Calculated properties

r2SCAN meta-GGA gives ZrSe2 [No. 227] a Voigt–Reuss–Hill shear modulus of 25.48 GPa, a modulus of elasticity (Hill average) of 62.77 GPa, a single-crystal elastic constant C11 of 63.27 GPa, a single-crystal elastic constant C12 of 26.87 GPa, a single-crystal elastic constant C44 of 31.92 GPa and a ν (Hill average) of 0.232.
N12 gives Ba6ScPbO2 [No. 225] a Voigt–Reuss–Hill shear modulus of 17.19 GPa, a modulus of elasticity (Hill average) of 43.36 GPa, a maximum zone-centre vibrational frequency of the computational cell of 242.2 cm^-1, a ΔE_mix vs. Pm-3m Ba3ScO and Pm-3m Ba3PbO of 43.16 meV per atom, a ν (Hill average) of 0.261 and a longitudinal wave velocity of the polycrystalline aggregate of 3.091 km/s.
PET-OMat-S (machine-learned potential) gives Co4Pd5Ni4 [No. 87] a Voigt–Reuss–Hill shear modulus of 69.93 GPa, a modulus of elasticity (Hill average) of 184.3 GPa, a single-crystal elastic constant C11 of 235.7 GPa, a single-crystal elastic constant C12 of 124.5 GPa, a single-crystal elastic constant C13 of 144.4 GPa and a single-crystal elastic constant C33 of 219.0 GPa.
DFT (PBEsol) gives BeSiAs2 [Pmn21] a Voigt–Reuss–Hill shear modulus of 55.38 GPa, a modulus of elasticity (Hill average) of 134.8 GPa, a maximum zone-centre vibrational frequency of the computational cell of 563.0 cm^-1, a ν (Hill average) of 0.217, a longitudinal wave velocity of the polycrystalline aggregate of 6.106 km/s and a speed of sound (shear waves, polycrystal) of 3.672 km/s.
PET-OMat-S (machine-learned potential) predicts that Ag3Pt2Cu3 [No. 12] has a Voigt–Reuss–Hill shear modulus of 41.69 GPa, a modulus of elasticity (Hill average) of 113.7 GPa, a maximum zone-centre vibrational frequency of the computational cell of 231.8 cm^-1, a ΔE_mix vs. R-3m Pt5Cu3 and R-3m Ag5Cu3 of 12.99 meV per atom, a ν (Hill average) of 0.364 and a longitudinal wave velocity of the polycrystalline aggregate of 3.957 km/s.
PET-OMat-S (machine-learned potential) predicts that La2Ni2AsP [No. 187] has a Voigt–Reuss–Hill shear modulus of 42.16 GPa, a modulus of elasticity (Hill average) of 111.0 GPa, a single-crystal elastic constant C11 of 166.9 GPa, a single-crystal elastic constant C12 of 80.32 GPa, a single-crystal elastic constant C13 of 72.73 GPa and a single-crystal elastic constant C33 of 131.3 GPa.
MACE-MPA-0 (machine-learned potential) predicts that ScAlTa2O8 [Cmmm] has a Voigt–Reuss–Hill shear modulus of 96.76 GPa, a modulus of elasticity (Hill average) of 248.2 GPa, a ν (Hill average) of 0.283, a longitudinal wave velocity of the polycrystalline aggregate of 6.847 km/s, a speed of sound (shear waves, polycrystal) of 3.769 km/s and a θ_D from elastic constants of 555.5 K.
MACE-MPA-0 (machine-learned potential) gives RuNi2Cu [P4/mmm] a Voigt–Reuss–Hill shear modulus of 88.10 GPa, a modulus of elasticity (Hill average) of 228.6 GPa, a single-crystal elastic constant C11 of 310.5 GPa, a single-crystal elastic constant C12 of 107.7 GPa, a single-crystal elastic constant C13 of 154.3 GPa and a single-crystal elastic constant C33 of 239.5 GPa.
DFT-LDA predicts that SrZn2F6 [No. 12] has a Voigt–Reuss–Hill shear modulus of 14.40 GPa, a modulus of elasticity (Hill average) of 40.31 GPa, a ν (Hill average) of 0.400, a longitudinal wave velocity of the polycrystalline aggregate of 4.415 km/s and a speed of sound (shear waves, polycrystal) of 1.801 km/s.
MACE-MPA-0+D3(BJ) (machine-learned potential) gives Ga3Al2As3PSb [No. 5] a Voigt–Reuss–Hill shear modulus of 34.44 GPa, a modulus of elasticity (Hill average) of 89.81 GPa, a maximum zone-centre vibrational frequency of the computational cell of 406.8 cm^-1, a ΔE_mix vs. Imm2 Ga3Al2P4Sb and Imm2 Ga3Al2As4Sb of 0.898 meV per atom, a ν (Hill average) of 0.304 and an empirical-model Hv of 5.200 GPa.
SevenNet-l3i5+D3(BJ) (machine-learned potential) gives Sc2Se3 [No. 167] a Voigt–Reuss–Hill shear modulus of 23.72 GPa, a modulus of elasticity (Hill average) of 64.21 GPa, a single-crystal elastic constant C11 of 101.6 GPa, a single-crystal elastic constant C12 of 57.58 GPa, a single-crystal elastic constant C13 of 58.78 GPa and a single-crystal elastic constant C33 of 105.3 GPa.
PET-OMat-S (machine-learned potential) gives Ni8B3C [P422] a Voigt–Reuss–Hill shear modulus of 70.57 GPa, a modulus of elasticity (Hill average) of 193.5 GPa, a maximum zone-centre vibrational frequency of the computational cell of 546.8 cm^-1, a ν (Hill average) of 0.371, a longitudinal wave velocity of the polycrystalline aggregate of 6.489 km/s and a speed of sound (shear waves, polycrystal) of 2.941 km/s.
PET-OMat-S (machine-learned potential) predicts that Zr5Ti3Au2Ag2 [Imm2] has a Voigt–Reuss–Hill shear modulus of 38.98 GPa, a modulus of elasticity (Hill average) of 104.1 GPa, a maximum zone-centre vibrational frequency of the computational cell of 239.1 cm^-1, a ΔE_mix vs. P4/mmm Zr4AuAg and P4/mmm Ti4AuAg of 25.51 meV per atom, a ν (Hill average) of 0.336 and a longitudinal wave velocity of the polycrystalline aggregate of 4.330 km/s.
Stillinger-Weber (force field) predicts that Cd4SSe2Te [I-42m] has a Voigt–Reuss–Hill shear modulus of 29.66 GPa, a modulus of elasticity (Hill average) of 74.84 GPa, a single-crystal elastic constant C11 of 84.68 GPa, a single-crystal elastic constant C12 of 36.26 GPa, a single-crystal elastic constant C13 of 36.25 GPa and a single-crystal elastic constant C33 of 83.58 GPa.
PET-OMat-S (machine-learned potential) predicts that MgNi2H3 [No. 64] has a Voigt–Reuss–Hill shear modulus of 44.80 GPa, a modulus of elasticity (Hill average) of 118.3 GPa, a ν (Hill average) of 0.320, a longitudinal wave velocity of the polycrystalline aggregate of 5.754 km/s, a speed of sound (shear waves, polycrystal) of 2.958 km/s and a θ_D from elastic constants of 496.8 K.
PET-OMat-S (machine-learned potential) gives AuCu3Sn2Bi2 [P3m1] a Voigt–Reuss–Hill shear modulus of 19.41 GPa, a modulus of elasticity (Hill average) of 53.16 GPa, a single-crystal elastic constant C11 of 88.04 GPa, a single-crystal elastic constant C12 of 62.85 GPa, a single-crystal elastic constant C13 of 50.94 GPa and a single-crystal elastic constant C33 of 104.1 GPa.
DFT (PBEsol) gives Li4IrO4 [No. 87] (remark: not the ground state) a Voigt–Reuss–Hill shear modulus of 23.22 GPa, a modulus of elasticity (Hill average) of 61.28 GPa, a single-crystal elastic constant C11 of 68.26 GPa, a single-crystal elastic constant C12 of 37.34 GPa, a single-crystal elastic constant C13 of 63.18 GPa and a single-crystal elastic constant C33 of 107.4 GPa.
MACE-MPA-0 (machine-learned potential) predicts that Y5AuCu4 [No. 123] has a Voigt–Reuss–Hill shear modulus of 34.90 GPa, a modulus of elasticity (Hill average) of 90.08 GPa, a single-crystal elastic constant C11 of 112.9 GPa, a single-crystal elastic constant C12 of 51.25 GPa, a single-crystal elastic constant C13 of 51.76 GPa and a single-crystal elastic constant C33 of 110.4 GPa.
PET-OMAD-S (machine-learned potential) gives HfTi3C3N [No. 160] a Voigt–Reuss–Hill shear modulus of 173.9 GPa, a modulus of elasticity (Hill average) of 419.9 GPa, a single-crystal elastic constant C11 of 459.8 GPa, a single-crystal elastic constant C12 of 123.5 GPa, a single-crystal elastic constant C13 of 135.1 GPa and a single-crystal elastic constant C33 of 446.9 GPa.
PET-OMat-S (machine-learned potential) gives NiCu2Al3 [No. 123] a Voigt–Reuss–Hill shear modulus of 41.38 GPa, a modulus of elasticity (Hill average) of 112.4 GPa, a single-crystal elastic constant C11 of 148.3 GPa, a single-crystal elastic constant C12 of 125.2 GPa, a single-crystal elastic constant C13 of 123.0 GPa and a single-crystal elastic constant C33 of 152.0 GPa.
PET-OMat-S (machine-learned potential) predicts that Hf2Zr5TiC4N4 [C2/m] has a Voigt–Reuss–Hill shear modulus of 152.3 GPa, a modulus of elasticity (Hill average) of 374.1 GPa, a maximum zone-centre vibrational frequency of the computational cell of 656.1 cm^-1, a ΔE_mix vs. R-3m HfTi3C2N2 and R-3m HfZr3C2N2 of 20.39 meV per atom, a ν (Hill average) of 0.228 and a longitudinal wave velocity of the polycrystalline aggregate of 7.254 km/s.
PET-OMat-S (machine-learned potential) predicts that LaCu3 [No. 194] has a Voigt–Reuss–Hill shear modulus of 16.29 GPa, a modulus of elasticity (Hill average) of 45.49 GPa, a single-crystal elastic constant C11 of 84.85 GPa, a single-crystal elastic constant C12 of 72.03 GPa, a single-crystal elastic constant C13 of 57.85 GPa and a single-crystal elastic constant C33 of 117.7 GPa.
PET-OMat-S (machine-learned potential) gives LaPdGa [P-62m] a Voigt–Reuss–Hill shear modulus of 21.30 GPa, a modulus of elasticity (Hill average) of 58.15 GPa, a single-crystal elastic constant C11 of 94.14 GPa, a single-crystal elastic constant C12 of 44.44 GPa, a single-crystal elastic constant C13 of 76.81 GPa and a single-crystal elastic constant C33 of 107.9 GPa.
PET-OMAD-S (machine-learned potential) predicts that InAl2P2As [No. 44] has a Voigt–Reuss–Hill shear modulus of 34.02 GPa, a modulus of elasticity (Hill average) of 88.15 GPa, a ν (Hill average) of 0.296, a longitudinal wave velocity of the polycrystalline aggregate of 5.619 km/s, a speed of sound (shear waves, polycrystal) of 3.027 km/s and a θ_D from elastic constants of 354.9 K.
PET-OMAD-S (machine-learned potential) gives Ti2TaBi [No. 123] a Voigt–Reuss–Hill shear modulus of 39.61 GPa, a modulus of elasticity (Hill average) of 106.4 GPa, a single-crystal elastic constant C11 of 155.1 GPa, a single-crystal elastic constant C12 of 111.0 GPa, a single-crystal elastic constant C13 of 79.98 GPa and a single-crystal elastic constant C33 of 167.9 GPa.
MACE-MPA-0 (machine-learned potential) predicts that KPtO6I [No. 149] has a Voigt–Reuss–Hill shear modulus of 23.81 GPa, a modulus of elasticity (Hill average) of 61.18 GPa, a single-crystal elastic constant C11 of 131.4 GPa, a single-crystal elastic constant C12 of 52.33 GPa, a single-crystal elastic constant C13 of 21.25 GPa and a single-crystal elastic constant C33 of 45.67 GPa.
BEEF-vdW predicts that VCo3Se4 [No. 215] has a Voigt–Reuss–Hill shear modulus of 19.39 GPa, a modulus of elasticity (Hill average) of 51.25 GPa, a single-crystal elastic constant C11 of 82.30 GPa, a single-crystal elastic constant C12 of 30.65 GPa and a single-crystal elastic constant C44 of 15.99 GPa.
PET-OMAD-S (machine-learned potential) predicts that Hf3Ti2In [No. 65] has a Voigt–Reuss–Hill shear modulus of 36.82 GPa, a modulus of elasticity (Hill average) of 98.20 GPa, a ν (Hill average) of 0.334, a longitudinal wave velocity of the polycrystalline aggregate of 3.760 km/s, a speed of sound (shear waves, polycrystal) of 1.879 km/s and a θ_D from elastic constants of 232.0 K.
DFT (PBEsol) gives Au4Ag3Cd2 [No. 12] a Voigt–Reuss–Hill shear modulus of 36.41 GPa, a modulus of elasticity (Hill average) of 100.0 GPa, a maximum zone-centre vibrational frequency of the computational cell of 152.9 cm^-1, a ν (Hill average) of 0.374, a longitudinal wave velocity of the polycrystalline aggregate of 3.565 km/s and a speed of sound (shear waves, polycrystal) of 1.599 km/s.
MACE-MPA-0 (machine-learned potential) predicts that TaW5Mo [No. 42] has a Voigt–Reuss–Hill shear modulus of 132.4 GPa, a modulus of elasticity (Hill average) of 351.9 GPa, a ν (Hill average) of 0.329, a longitudinal wave velocity of the polycrystalline aggregate of 5.466 km/s, a speed of sound (shear waves, polycrystal) of 2.757 km/s and a θ_D from elastic constants of 363.0 K.
DFT-LDA gives Zr6Co4AgAu [No. 139] a Voigt–Reuss–Hill shear modulus of 36.56 GPa, a modulus of elasticity (Hill average) of 101.9 GPa, a maximum zone-centre vibrational frequency of the computational cell of 232.6 cm^-1, a ΔE_mix vs. P4/mmm Zr3Co2Au and P4/mmm Zr3Co2Ag of -4.613 meV per atom, a ν (Hill average) of 0.394 and a longitudinal wave velocity of the polycrystalline aggregate of 4.747 km/s.
MACE-MPA-0 (machine-learned potential) gives Nb2S3 [No. 12] a Voigt–Reuss–Hill shear modulus of 44.63 GPa, a modulus of elasticity (Hill average) of 107.8 GPa, a maximum zone-centre vibrational frequency of the computational cell of 342.3 cm^-1, a ν (Hill average) of 0.207, a longitudinal wave velocity of the polycrystalline aggregate of 4.833 km/s and a speed of sound (shear waves, polycrystal) of 2.937 km/s.